crystal, symmetry, functional, vacuum work function [eV], experiment
(001)-oriented CsFeAs surface, P4/nmm, r2SCAN+rVV10, 2.31, -
(21-30)-oriented C14 FeBe2 surface, -, r2SCAN, 4.55, -
(110)-oriented tantalum disilicide surface, I4/mmm, r2SCAN, 4.01, TaSi2 (P6222): work function 4.71 eV (298 K)
(110)-oriented Li2RhIn surface, F-43m, r2SCAN, 3.81, -
(01-3)-oriented SrTi7Ta8C16 surface, P-1, PBEsol, 3.52, -
(101)-oriented ZrCuSn surface, Pnma, r2SCAN, 4.38, -
(221)-oriented uranium tetraboride surface, P4/mbm, r2SCAN+rVV10, 3.78, UB4 (P4/mbm): work function 3.38 eV (298 K)
(010)-oriented CaRhBi surface, Pnma, r2SCAN+rVV10, 3.69, -
(11-28)-oriented YPtAs surface, P6_3/mmc, r2SCAN, 3.94, -
(021)-oriented ZrPd2Zn surface, Pmmn, r2SCAN, 4.24, -
(100)-oriented half-Heusler ScPdBi surface, -, r2SCAN+rVV10, 3.69, -
(001)-oriented Cu9Ag surface, Pmmm, r2SCAN, 4.28, -